the (110) Pt3Si surface (C2/m) (film 9.1 angstroms in thickness) was studied in PBEsol, where its average DOS within approximately ±0.2 eV of the Fermi level equals 0.653 states/eV per atom.
YScTe (P4/nmm) was studied in HSE06, where its average DOS within approximately ±0.2 eV of the Fermi level equals 0.724 states/eV per atom.
Within PBEsol, Ca3Pd2In3Ge (P-62m) (remark: doubtful) is found to have an average DOS within approximately ±0.2 eV of the Fermi level of 0.393 states/eV per atom.
Within SCAN+rVV10, ScTi2Sb (Cmcm) is found to have an average DOS within approximately ±0.2 eV of the Fermi level of 0.843 states/eV per atom.